Formula, Case, Method, Remark, C_Q (e²qQ/h) of ¹⁷O [MHz]
amorphous InGaZnO4 of low density (5.53 g/cm³), "O atom (bonded to 2 In and 2 Ga at 1.87 to 2.60 Å), defect-free, quenched sample 2", LAK on r2SCAN geometries, such values missed their lab check; a learned potential made the glass, 4.38